compound  symmetry  functional  remark  result  observed
KTeF5  Pbcm  r2SCAN meta-GGA  -  density 3.58 g/cm³; energy above competing phases -42 meV/atom; cohesive energy 3.65 eV/atom  density 3.547 g/cm³ (single crystal, 298 K, X-ray density)
DyCsO₂  P6₃/mmc  HSE06, on r²SCAN+rVV10's cells  4f levels left out  HSE06 gap's slope with pressure 12.2 meV per GPa; HSE06 gap's slope with the logarithm of the volume -1.11 eV  -